{"compound": "Cu3LiS2", "space_group": "Pn-3m", "method": "DD-r2SCANH with spin-orbit coupling", "theoretical band gap E_g [eV]": 0.79}
{"compound": "Ta6TlS4", "space_group": "Pmc21", "method": "r²SCAN", "G [GPa]": 20, "Young's modulus (Y) [GPa]": 53}
{"compound": "vanadium(II) phosphate", "space_group": "P21/c", "method": "r²SCAN", "ΔE_f [eV atom⁻¹]": -2.40}
{"compound": "Ag2GeBr4", "space_group": "Cm", "method": "HSE", "net spin moment [μB/atom]": 0.00}